First-principles data

crystal  symmetry  functional  refractive index extrapolated to infinite wavelength  high-frequency dielectric constant  refractive index at a wavelength of 589 nm  long-wavelength refractive-index anisotropy  birefringence Δn at 589 nm  direct absorption edge (α = 1 μm⁻¹) [eV]
Ba2CoN2  I4/mmm  r2SCAN shifted to the HSE06 gap  2.52  6.36  2.97  0.264  0.360  2.15
Ca5F2N4Ta  Amm2  r2SCAN shifted to the HSE06 gap  2.39  5.72  1.76  0.309  1.358  1.23
vanadium monotelluride (VTe)  P4/nmm  r2SCAN+rVV10 shifted to the HSE06 gap  3.63  13.3  5.16  1.031  3.318  0.96